Computed values

With PBEsol on rescaled r²SCAN geometries, we obtain for ZrN (Fm-3m) (remark: not checked against measurements) an area-normalized bulk ballistic conductance G_bal/A along [1-10] at 300 K of 1.14 ×10¹⁵ S/m².
With RPBE on rescaled r²SCAN geometries, we obtain for Ag (Fm-3m) (remark: not checked against measurements) an area-normalized bulk ballistic conductance G_bal/A along [1-21] at 300 K of 0.829 ×10¹⁵ S/m².
With PBEsol + non-self-consistent spin-orbit coupling on rescaled r²SCAN geometries, we obtain for WSi2 (I4/mmm) (remark: not checked against measurements) an area-normalized bulk ballistic conductance G_bal/A along [100] at 300 K of 0.131 ×10¹⁵ S/m².
Calculations on Mo3Si (Pm-3n) with r²SCAN (remark: not checked against measurements) yield an area-normalized bulk ballistic conductance G_bal/A along [001] at 300 K of 0.826 ×10¹⁵ S/m².
With r²SCAN, we obtain for Mo3Al (Pm-3n) (remark: not checked against measurements) an area-normalized bulk ballistic conductance G_bal/A along [111] at 300 K of 0.512 ×10¹⁵ S/m².
With PBEsol + non-self-consistent spin-orbit coupling on rescaled r²SCAN geometries, we obtain for TaAs (I4_1md) (remark: not checked against measurements) an area-normalized bulk ballistic conductance G_bal/A along [11-1] at 300 K of 0.0232 ×10¹⁵ S/m².
With PBEsol on rescaled r²SCAN geometries, we obtain for NiAl (Pm-3m) (remark: not checked against measurements) an area-normalized bulk ballistic conductance G_bal/A along [010] at 300 K of 0.995 ×10¹⁵ S/m².
Calculations on NbP (I4_1md) with PBEsol + non-self-consistent spin-orbit coupling on rescaled r²SCAN geometries (remark: not checked against measurements) yield an area-normalized bulk ballistic conductance G_bal/A along [100] at 300 K of 0.0583 ×10¹⁵ S/m².
Calculations on IrAl (Pm-3m) with r²SCAN (remark: not checked against measurements) yield an area-normalized bulk ballistic conductance G_bal/A along [100] at 300 K of 0.322 ×10¹⁵ S/m².
Calculations on Rh (Fm-3m) with PBEsol on rescaled r²SCAN geometries (remark: not checked against measurements) yield an area-normalized bulk ballistic conductance G_bal/A along [111] at 300 K of 2.22 ×10¹⁵ S/m².
With RPBE on rescaled r²SCAN geometries, we obtain for RuAl (Pm-3m) (remark: not checked against measurements) an area-normalized bulk ballistic conductance G_bal/A along [001] at 300 K of 1.24 ×10¹⁵ S/m².
Calculations on Co (Fm-3m) with GGA-PBEsol (remark: not checked against measurements) yield an area-normalized bulk ballistic conductance G_bal/A along [1-21] at 300 K of 1.68 ×10¹⁵ S/m².
With PBEsol on rescaled r²SCAN geometries, we obtain for RhAl (Pm-3m) (remark: not checked against measurements) an area-normalized bulk ballistic conductance G_bal/A along [100] at 300 K of 0.482 ×10¹⁵ S/m².
With PBEsol + non-self-consistent spin-orbit coupling, we obtain for Pt (Fm-3m) (remark: not checked against measurements) an area-normalized bulk ballistic conductance G_bal/A along [001] at 300 K of 1.76 ×10¹⁵ S/m².
Calculations on RuSi (Pm-3m) with RPBE on rescaled r²SCAN geometries (remark: not checked against measurements) yield an area-normalized bulk ballistic conductance G_bal/A along [1-21] at 300 K of 0.444 ×10¹⁵ S/m².
With PBEsol + non-self-consistent spin-orbit coupling on rescaled r²SCAN geometries, we obtain for MoP (P-6m2) (remark: not checked against measurements) an area-normalized bulk ballistic conductance G_bal/A along [0001] at 300 K of 0.757 ×10¹⁵ S/m².
With PBEsol on rescaled r²SCAN geometries, we obtain for IrSi (Pnma) (remark: not checked against measurements) an area-normalized bulk ballistic conductance G_bal/A along [100] at 300 K of 0.200 ×10¹⁵ S/m².
With RPBE on rescaled r²SCAN geometries, we obtain for TaP (I4_1md) (remark: not checked against measurements) an area-normalized bulk ballistic conductance G_bal/A along [110] at 300 K of 0.0534 ×10¹⁵ S/m².
Calculations on WC (P-6m2) with RPBE on rescaled r²SCAN geometries (remark: not checked against measurements) yield an area-normalized bulk ballistic conductance G_bal/A along [1-100] at 300 K of 0.275 ×10¹⁵ S/m².
With RPBE on rescaled r²SCAN geometries, we obtain for TiSi2 (Fddd) (axes labelled so that c > b > a) (remark: not checked against measurements) an area-normalized bulk ballistic conductance G_bal/A along [010] at 300 K of 0.585 ×10¹⁵ S/m².
Calculations on Pd2Si (P-62m) with r²SCAN (remark: not checked against measurements) yield an area-normalized bulk ballistic conductance G_bal/A along [2-1-10] at 300 K of 0.357 ×10¹⁵ S/m².
Calculations on Cu (Fm-3m) with RPBE on rescaled r²SCAN geometries (remark: not checked against measurements) yield an area-normalized bulk ballistic conductance G_bal/A along [011] at 300 K of 1.12 ×10¹⁵ S/m².
Calculations on NbSi2 (P6_222) with RPBE on rescaled r²SCAN geometries (remark: not checked against measurements) yield an area-normalized bulk ballistic conductance G_bal/A along [0001] at 300 K of 0.340 ×10¹⁵ S/m².
With PBEsol on rescaled r²SCAN geometries, we obtain for W (Im-3m) (remark: not checked against measurements) an area-normalized bulk ballistic conductance G_bal/A along [10-1] at 300 K of 0.907 ×10¹⁵ S/m².
Calculations on Ta (Im-3m) with PBEsol + non-self-consistent spin-orbit coupling on rescaled r²SCAN geometries (remark: not checked against measurements) yield an area-normalized bulk ballistic conductance G_bal/A along [111] at 300 K of 1.81 ×10¹⁵ S/m².
Calculations on Mo2N (I41/amd) with r²SCAN (remark: not checked against measurements) yield an area-normalized bulk ballistic conductance G_bal/A along [001] at 300 K of 0.853 ×10¹⁵ S/m².
With RPBE on rescaled r²SCAN geometries, we obtain for Ru (P63/mmc) (remark: not checked against measurements) an area-normalized bulk ballistic conductance G_bal/A along [0001] at 300 K of 1.65 ×10¹⁵ S/m².
Calculations on PtAl (P2_13) with RPBE on rescaled r²SCAN geometries (remark: not checked against measurements) yield an area-normalized bulk ballistic conductance G_bal/A along [110] at 300 K of 0.226 ×10¹⁵ S/m².
With PBEsol + non-self-consistent spin-orbit coupling on rescaled r²SCAN geometries, we obtain for TaN (P-6m2) (remark: not checked against measurements) an area-normalized bulk ballistic conductance G_bal/A along [0001] at 300 K of 0.0149 ×10¹⁵ S/m².
Calculations on NbAs (I4_1md) with PBEsol + non-self-consistent spin-orbit coupling on rescaled r²SCAN geometries (remark: not checked against measurements) yield an area-normalized bulk ballistic conductance G_bal/A along [11-1] at 300 K of 0.0286 ×10¹⁵ S/m².